Within the study of a defect (r²SCAN, against HSE06's band edges), interstitial H in orthorhombic strontium stannate (Pnma, #62) is found to have a ΔH_f of the defect at E_F = E_VBM + E_g/2 in its most favorable growth limit of 0.16 eV.
LiMo3S8Ta (P6_3/mmc, #194) was studied in r2SCAN, where its calculated E_g equals 1.10 eV.
platinum (Pt) (P6_3/mmc, #194) was studied in r2SCAN, where its formation enthalpy equals 0.04 eV atom⁻¹.
Cr2F12Li3Na3 garnet was studied in a learned potential, on slabs that it relaxed and DFT didn't, where its area-weighted surface energy of the Wulff shape (MLIP-relaxed slabs, no DFT relaxation) equals 0.63 J/m2, its fractional contribution of the dominant facet family to the Wulff surface area, using MLFF-relaxed rather than DFT-relaxed slabs equals 99 %, its equilibrium crystal shape (ECS) flatness (slabs relaxed by ML potential, not DFT) equals 1, its Wulff shape elongation (MLIP-relaxed slabs, no DFT relaxation) equals 1 and its Wulff shape sphericity (MLIP-relaxed slabs, no DFT relaxation) equals 0.91.